## GdY5 (Amm2)
r²SCAN results
density of states within about 0.4 eV of the Fermi level: 0.956 states/eV per atom
spin polarisation near the Fermi level: 1.64 %
largest spin moment on one atom: 7.722 μB